r2SCAN-D4/SMD//B3LYP-D4 predicts that the wet-etch step in which aqueous OH⁻ breaks the V-O bond of the V₂O₅ cluster model VO(OH)₂-OVO(OH)₂ (3 further explicit waters, etchant at 1 mol/L, hydrolysis) (remark: this method missed its lab check; the change with temperature is unreliable; the metal has fewer neighbors than in many solids, so may react far more easily than its film; the metal may hold too few waters; ωB97M-V's barriers on metals are below measured ones; forms with a further bridge, which can be much lower, were left out) has a log10 of the reaction rate per bond in 1/s from the Eyring equation at 80 °C with 1 M etchant of 6.3.